chalcopyrite lithium indium selenide | strained cells' levels (r2SCAN, without spin-orbit coupling) | electrons' deformation potential 2.2 eV